Relaxed structures from a DFT study of the etch step *Ni + *Br → NiBr(g) (the Ni is an adatom, and takes Br from the terrace) on NiAl(110) with 1.1 Br per nm² on its terrace

They can include metastable forms and reference structures, such as a clean host or a free molecule. Learned potentials proposed many of the starting structures, and made any amorphous part.

A slab (Al32BrNi33), relaxed in r2SCAN+rVV10 with the first 32 atoms held:
66
Lattice="11.4299 0 0 -5.7149 8.0822 0 0 0 20" pbc="T T F"
Al 1.429 0 6
Al 4.286 0 6
Al 7.144 0 6
Al 10.001 0 6
Ni 0 2.021 6
Ni 2.857 2.021 6
Ni 5.715 2.021 6
Ni 8.572 2.021 6
Al -1.429 4.041 6
Al 1.429 4.041 6
Al 4.286 4.041 6
Al 7.144 4.041 6
Ni -2.857 6.062 6
Ni 0 6.062 6
Ni 2.857 6.062 6
Ni 5.715 6.062 6
Ni 0 0 8.021
Ni 2.857 0 8.021
Ni 5.715 0 8.021
Ni 8.572 0 8.021
Al -1.429 2.021 8.021
Al 1.429 2.021 8.021
Al 4.286 2.021 8.021
Al 7.144 2.021 8.021
Ni -2.857 4.041 8.021
Ni 0 4.041 8.021
Ni 2.858 4.041 8.021
Ni 5.715 4.041 8.021
Al -4.286 6.062 8.021
Al -1.429 6.062 8.021
Al 1.429 6.062 8.021
Al 4.286 6.062 8.021
Al 1.431 0.005 10.05
Al 4.287 0.028 10.033
Ni -0.018 2.01 9.998
Ni 8.588 2.012 9.996
Al -1.428 4.041 10.011
Al 1.39 4.045 9.994
Al 7.182 4.047 9.994
Ni 2.856 6.045 10.037
Ni 5.716 6.047 10.036
Ni -2.848 6.095 10.023
Ni -0.009 6.094 10.023
Al 4.286 8.067 10.026
Al 7.141 0.005 10.05
Ni 2.864 2.035 10.066
Ni 5.711 2.035 10.068
Al 4.287 4.058 10.09
Ni -2.819 4.037 11.934
Ni -0.038 4.036 11.937
Ni 2.88 8.065 11.94
Ni 5.692 8.066 11.939
Ni 2.857 0.005 11.981
Ni 5.716 0.003 11.98
Ni 2.634 4.035 11.965
Ni 5.939 4.035 11.966
Al 1.354 2.006 12.109
Al 7.219 2.006 12.113
Al 10 2.004 12.139
Al 4.286 2.173 12.12
Al -1.429 6.007 12.064
Al 4.288 6.039 12.147
Al -4.266 6.08 12.136
Al 1.409 6.078 12.138
Ni 4.285 4.132 13.556
Br 4.285 0.455 14.034

A slab (Al32BrNi33), relaxed in r2SCAN+rVV10 with the first 32 atoms held:
66
Lattice="11.4299 0 0 -5.7149 8.0822 0 0 0 20" pbc="T T F"
Al 1.429 0 6
Al 4.286 0 6
Al 7.144 0 6
Al 10.001 0 6
Ni 0 2.021 6
Ni 2.857 2.021 6
Ni 5.715 2.021 6
Ni 8.572 2.021 6
Al -1.429 4.041 6
Al 1.429 4.041 6
Al 4.286 4.041 6
Al 7.144 4.041 6
Ni -2.857 6.062 6
Ni 0 6.062 6
Ni 2.857 6.062 6
Ni 5.715 6.062 6
Ni 0 0 8.021
Ni 2.857 0 8.021
Ni 5.715 0 8.021
Ni 8.572 0 8.021
Al -1.429 2.021 8.021
Al 1.429 2.021 8.021
Al 4.286 2.021 8.021
Al 7.144 2.021 8.021
Ni -2.857 4.041 8.021
Ni 0 4.041 8.021
Ni 2.858 4.041 8.021
Ni 5.715 4.041 8.021
Al -4.286 6.062 8.021
Al -1.429 6.062 8.021
Al 1.429 6.062 8.021
Al 4.286 6.062 8.021
Al 4.291 0.016 10.025
Ni -0.021 2.002 10.013
Ni 2.84 2.024 10.02
Ni 8.582 2.006 10.022
Al -1.421 4.037 10.013
Al 1.405 4.035 10.016
Al 7.191 4.045 9.981
Ni -2.834 6.078 9.995
Ni -0.006 6.063 10.004
Ni 2.85 6.05 10.022
Ni 5.7 6.05 10.03
Al -4.299 8.076 10.033
Al 1.434 8.08 10.038
Al 4.279 8.06 10.034
Ni 5.74 2.033 10.074
Al 4.272 4.035 10.092
Ni 2.856 0.002 11.921
Ni 5.718 0.006 11.922
Ni -2.809 4.029 11.914
Ni -0.037 4.031 11.932
Ni 5.919 4.07 11.884
Ni 5.685 8.039 11.942
Ni 2.858 8.058 11.948
Ni 2.684 4.039 11.994
Al 1.385 1.987 12.143
Al 4.243 2.015 12.11
Al -4.244 6.083 12.116
Al -1.429 6.071 12.137
Al 1.398 6.07 12.148
Al 9.996 1.995 12.15
Al 4.264 5.979 12.191
Al 7.164 2 12.281
Ni 4.432 3.832 13.598
Br 6.032 2.636 14.738

A slab (Al32BrNi33), relaxed in r2SCAN+rVV10 with the first 32 atoms held:
66
Lattice="11.4299 0 0 -5.7149 8.0822 0 0 0 20" pbc="T T F"
Al 1.429 0 6
Al 4.286 0 6
Al 7.144 0 6
Al 10.001 0 6
Ni 0 2.021 6
Ni 2.857 2.021 6
Ni 5.715 2.021 6
Ni 8.572 2.021 6
Al -1.429 4.041 6
Al 1.429 4.041 6
Al 4.286 4.041 6
Al 7.144 4.041 6
Ni -2.857 6.062 6
Ni 0 6.062 6
Ni 2.857 6.062 6
Ni 5.715 6.062 6
Ni 0 0 8.021
Ni 2.857 0 8.021
Ni 5.715 0 8.021
Ni 8.572 0 8.021
Al -1.429 2.021 8.021
Al 1.429 2.021 8.021
Al 4.286 2.021 8.021
Al 7.144 2.021 8.021
Ni -2.857 4.041 8.021
Ni 0 4.041 8.021
Ni 2.858 4.041 8.021
Ni 5.715 4.041 8.021
Al -4.286 6.062 8.021
Al -1.429 6.062 8.021
Al 1.429 6.062 8.021
Al 4.286 6.062 8.021
Al 9.989 0.005 10.022
Ni -0.027 2.04 10.021
Ni 5.738 2.008 10.015
Ni 8.557 2.017 10.01
Al -1.466 4.056 10.003
Al 4.336 4.053 9.984
Al 7.15 4.054 10.014
Ni -2.872 6.098 10.032
Ni 0.002 6.058 10.027
Ni 2.855 6.055 10.029
Ni 5.727 6.09 9.998
Al 1.439 8.07 10.011
Al 1.441 0.035 10.053
Al 4.274 0.015 10.062
Ni 2.872 2.053 10.089
Al 1.416 4.051 10.089
Ni 11.388 0.029 11.916
Ni 3.068 4.07 11.905
Ni 5.763 4.053 11.929
Ni 8.531 4.056 11.938
Ni 0.067 8.062 11.911
Ni 2.843 8.061 11.937
Ni 2.843 0.023 12.029
Ni -0.216 4.046 11.981
Al 1.37 2.081 12.094
Al -1.451 6.08 12.114
Al 4.323 6.089 12.144
Al 7.121 6.082 12.123
Al 4.361 2.046 12.166
Al 7.153 2.017 12.151
Al 9.946 2.006 12.155
Al 1.431 6.009 12.166
Ni 1.474 3.985 13.541
Br 3.075 1.186 14.249

A slab (Al32BrNi33, net moment 0.8 μB), relaxed in r2SCAN+rVV10 with the first 32 atoms held:
66
Lattice="11.4299 0 0 -5.7149 8.0822 0 0 0 22.5" pbc="T T F"
Al 1.429 0 6
Al 4.286 0 6
Al 7.144 0 6
Al 10.001 0 6
Ni 0 2.021 6
Ni 2.857 2.021 6
Ni 5.715 2.021 6
Ni 8.572 2.021 6
Al -1.429 4.041 6
Al 1.429 4.041 6
Al 4.286 4.041 6
Al 7.144 4.041 6
Ni -2.857 6.062 6
Ni 0 6.062 6
Ni 2.857 6.062 6
Ni 5.715 6.062 6
Ni 0 0 8.021
Ni 2.857 0 8.021
Ni 5.715 0 8.021
Ni 8.572 0 8.021
Al -1.429 2.021 8.021
Al 1.429 2.021 8.021
Al 4.286 2.021 8.021
Al 7.144 2.021 8.021
Ni -2.857 4.041 8.021
Ni 0 4.041 8.021
Ni 2.858 4.041 8.021
Ni 5.715 4.041 8.021
Al -4.286 6.062 8.021
Al -1.429 6.062 8.021
Al 1.429 6.062 8.021
Al 4.286 6.062 8.021
Al 4.287 0.032 10.033
Ni -0.019 2.011 9.998
Ni 8.588 2.013 9.996
Al -1.429 4.042 10.009
Al 1.389 4.047 9.991
Al 7.183 4.049 9.992
Ni 2.851 6.046 10.037
Ni 5.722 6.048 10.036
Ni -2.845 6.097 10.026
Ni -0.011 6.096 10.025
Al 4.285 8.066 10.025
Al 1.434 0.008 10.051
Al 7.139 0.007 10.051
Ni 2.863 2.038 10.065
Ni 5.713 2.038 10.068
Al 4.287 4.062 10.091
Ni -2.82 4.036 11.934
Ni -0.038 4.035 11.931
Ni 2.88 8.068 11.941
Ni 5.69 8.07 11.937
Ni 2.861 0.006 11.984
Ni 5.712 0.002 11.985
Ni 2.63 4.037 11.966
Ni 5.944 4.038 11.968
Al 1.356 2.006 12.11
Al 7.218 2.006 12.113
Al 10.001 2.005 12.142
Al 4.286 2.175 12.114
Al -1.428 6.005 12.067
Al 4.289 6.046 12.142
Al -4.264 6.084 12.139
Al 1.409 6.081 12.14
Ni 4.283 4.138 13.552
Br 4.287 0.484 14.037

A slab (Al32BrNi33, net moment 1.1 μB), relaxed in r2SCAN+rVV10 with the first 32 atoms held:
66
Lattice="11.4299 0 0 -5.7149 8.0822 0 0 0 22.5" pbc="T T F"
Al 1.429 0 6
Al 4.286 0 6
Al 7.144 0 6
Al 10.001 0 6
Ni 0 2.021 6
Ni 2.857 2.021 6
Ni 5.715 2.021 6
Ni 8.572 2.021 6
Al -1.429 4.041 6
Al 1.429 4.041 6
Al 4.286 4.041 6
Al 7.144 4.041 6
Ni -2.857 6.062 6
Ni 0 6.062 6
Ni 2.857 6.062 6
Ni 5.715 6.062 6
Ni 0 0 8.021
Ni 2.857 0 8.021
Ni 5.715 0 8.021
Ni 8.572 0 8.021
Al -1.429 2.021 8.021
Al 1.429 2.021 8.021
Al 4.286 2.021 8.021
Al 7.144 2.021 8.021
Ni -2.857 4.041 8.021
Ni 0 4.041 8.021
Ni 2.858 4.041 8.021
Ni 5.715 4.041 8.021
Al -4.286 6.062 8.021
Al -1.429 6.062 8.021
Al 1.429 6.062 8.021
Al 4.286 6.062 8.021
Al 1.429 0 10.034
Al 4.286 0.016 10.032
Al 7.144 0 10.034
Ni -0.012 2.007 10.006
Ni 2.856 2.032 10.031
Ni 5.716 2.032 10.03
Ni 8.585 2.007 10.007
Al -1.429 4.041 10.024
Al 1.4 4.041 10.009
Al 7.172 4.041 10.009
Ni 2.856 6.05 10.031
Ni -2.845 6.075 10.007
Ni -0.012 6.075 10.006
Ni 5.716 6.05 10.03
Al 4.286 8.066 10.032
Al 4.286 4.041 10.088
Ni 2.865 0.019 11.935
Ni 5.708 0.019 11.935
Ni -2.827 4.041 11.934
Ni -0.03 4.041 11.933
Ni 2.865 8.063 11.935
Ni 5.708 8.063 11.935
Ni 2.698 4.042 11.957
Ni 5.874 4.042 11.958
Al 1.394 2 12.14
Al 7.179 2 12.14
Al 10.001 2.006 12.143
Al -4.251 6.082 12.14
Al -1.429 6.076 12.143
Al 1.394 6.082 12.14
Al 4.286 2.045 12.164
Al 4.286 6.037 12.164
Ni 4.282 4.037 13.642
Br 4.283 4.014 15.835

A slab (Al32BrNi33), relaxed in r2SCAN+rVV10 with the first 32 atoms held:
66
Lattice="11.4299 0 0 -5.7149 8.0822 0 0 0 22.5" pbc="T T F"
Al 1.429 0 6
Al 4.286 0 6
Al 7.144 0 6
Al 10.001 0 6
Ni 0 2.021 6
Ni 2.857 2.021 6
Ni 5.715 2.021 6
Ni 8.572 2.021 6
Al -1.429 4.041 6
Al 1.429 4.041 6
Al 4.286 4.041 6
Al 7.144 4.041 6
Ni -2.857 6.062 6
Ni 0 6.062 6
Ni 2.857 6.062 6
Ni 5.715 6.062 6
Ni 0 0 8.021
Ni 2.857 0 8.021
Ni 5.715 0 8.021
Ni 8.572 0 8.021
Al -1.429 2.021 8.021
Al 1.429 2.021 8.021
Al 4.286 2.021 8.021
Al 7.144 2.021 8.021
Ni -2.857 4.041 8.021
Ni 0 4.041 8.021
Ni 2.858 4.041 8.021
Ni 5.715 4.041 8.021
Al -4.286 6.062 8.021
Al -1.429 6.062 8.021
Al 1.429 6.062 8.021
Al 4.286 6.062 8.021
Al 7.159 0.001 10.014
Al 9.985 0.001 10.014
Ni -0.022 2.026 10.001
Ni 2.858 2.039 10.002
Ni 5.737 2.027 10.001
Ni 8.572 2.035 10.007
Al -1.438 4.059 10.024
Al 1.421 4.05 10.045
Al 4.294 4.051 10.044
Al 7.153 4.06 10.024
Ni 2.857 6.042 10.028
Ni -2.857 6.09 10.039
Ni -0.001 6.076 10.007
Ni 5.716 6.076 10.007
Al 1.453 0.015 10.093
Al 4.262 0.015 10.092
Ni 5.809 -0.001 11.917
Ni 8.572 0.002 11.938
Ni 11.335 -0.001 11.917
Ni -2.857 4.08 11.942
Ni -0.054 4.075 11.938
Ni 5.768 4.076 11.938
Al 1.318 2.049 12.041
Al 4.397 2.049 12.042
Ni 2.857 4.058 11.986
Al 7.179 2.042 12.144
Al 9.965 2.042 12.144
Al -4.304 6.085 12.112
Al -1.411 6.085 12.112
Al 1.438 6.053 12.148
Al 4.276 6.054 12.148
Ni 2.858 0.027 12.173
Ni 2.857 2.305 13.672
Br 2.858 0.286 14.688

A slab (Al32BrNi33), relaxed in r2SCAN+rVV10 with the first 32 atoms held:
66
Lattice="11.4299 0 0 -5.7149 8.0822 0 0 0 22.5" pbc="T T F"
Al 1.429 0 6
Al 4.286 0 6
Al 7.144 0 6
Al 10.001 0 6
Ni 0 2.021 6
Ni 2.857 2.021 6
Ni 5.715 2.021 6
Ni 8.572 2.021 6
Al -1.429 4.041 6
Al 1.429 4.041 6
Al 4.286 4.041 6
Al 7.144 4.041 6
Ni -2.857 6.062 6
Ni 0 6.062 6
Ni 2.857 6.062 6
Ni 5.715 6.062 6
Ni 0 0 8.021
Ni 2.857 0 8.021
Ni 5.715 0 8.021
Ni 8.572 0 8.021
Al -1.429 2.021 8.021
Al 1.429 2.021 8.021
Al 4.286 2.021 8.021
Al 7.144 2.021 8.021
Ni -2.857 4.041 8.021
Ni 0 4.041 8.021
Ni 2.858 4.041 8.021
Ni 5.715 4.041 8.021
Al -4.286 6.062 8.021
Al -1.429 6.062 8.021
Al 1.429 6.062 8.021
Al 4.286 6.062 8.021
Al 4.291 0.016 10.024
Ni -0.021 2.001 10.014
Ni 2.839 2.024 10.018
Ni 8.581 2.006 10.025
Al -1.421 4.037 10.012
Al 1.405 4.035 10.016
Al 7.191 4.045 9.981
Ni 2.85 6.05 10.023
Ni -2.833 6.078 9.994
Ni -0.006 6.062 10.005
Ni 5.7 6.05 10.03
Al -4.299 8.075 10.032
Al 1.434 8.079 10.038
Al 4.279 8.06 10.034
Ni 5.742 2.032 10.075
Al 4.272 4.035 10.088
Ni 2.856 0.001 11.921
Ni 5.717 0.005 11.923
Ni -2.807 4.029 11.913
Ni -0.037 4.031 11.931
Ni 5.915 4.07 11.88
Ni 5.685 8.038 11.943
Ni 2.859 8.057 11.949
Ni 2.689 4.039 11.994
Al 1.386 1.987 12.143
Al 4.242 2.015 12.105
Al -4.243 6.082 12.112
Al -1.429 6.071 12.138
Al 1.398 6.069 12.148
Al 9.996 1.994 12.15
Al 4.265 5.976 12.193
Al 7.164 1.998 12.288
Ni 4.443 3.826 13.6
Br 6.059 2.632 14.73
